First-principles data

[r2SCAN+rVV10 shifted to the HSE06 gap] GaTlI4 (P2_1/c): n (λ = 589 nm, E at 42° to c) = 2.25, RI at 589 nm (along b) = 2.26, refractive index at 589 nm for light polarized at 35° to a = 2.28
[r2SCAN+rVV10 shifted to the HSE06 gap] UCsTe2Cl (P2_1/m): refractive index at 589 nm for light polarized at 42° to a = 2.04, n (λ = 589 nm, E at 24° to c) = 2.48, RI at 589 nm (along b) = 2.65
[r2SCAN shifted to the HSE06 gap] SiPO5H (C2/c): refractive index at 589 nm for light polarized at 5° to a = 1.64, refractive index (589 nm, nearly ⊥ ab plane) = 1.65, RI at 589 nm (along b) = 1.68
[r2SCAN shifted to the HSE06 gap] K2TeO4 (Fddd): a-axis refractive index at 589 nm = 1.63, RI at 589 nm (along b) = 1.65, n (E ∥ c, λ = 589 nm) = 1.62
[r2SCAN+rVV10 shifted to the HSE06 gap] C10H8O2 (P-1): index of refraction at 45° to the b-axis for a wavelength of 589 nm = 1.73, refractive index at 589 nm for light polarized at 43° to a = 1.75, n (λ = 589 nm, E at 46° to c) = 1.82
[r2SCAN shifted to the HSE06 gap] Np2BaNa2O7 (I4/mmm): RI at 589 nm (polarization ⊥ c) = 2.09, n (E ∥ c, λ = 589 nm) = 2.05
[r2SCAN+U shifted to the HSE06 gap] MnCaBaF7 (P2_1/c): refractive index at 589 nm for light polarized at 24° to a = 1.49, RI at 589 nm (along b) = 1.55, n (λ = 589 nm, E at 28° to c) = 1.57
[r2SCAN+U shifted to the HSE06 gap] NpNiCaO6 (C2/c): n (λ = 589 nm, E at 12° to c) = 2.21, refractive index at 589 nm for light polarized at 15° to a = 2.54, index of refraction at 3° to the b-axis for a wavelength of 589 nm = 2.62